Computed values

r²SCAN run on CsSiP2O7F [P21], Sn substituting for P (site 2 of 2), 1 in 8 finished: net spin moment of the cell = 1 μB, largest spin moment on one atom = 0.760 μB
DFT-LDA run on WCl4 (tungsten(IV) chloride) [C2/m, monoclinic], substitutional Te on the Cl site (site 1 of 3), 1 out of 24 (remark: doubtful: the moment doesn't fit the electron count, so bands are partly filled on this k-mesh) finished: net spin moment of the cell = 0.778 μB, largest spin moment on one atom = 0.198 μB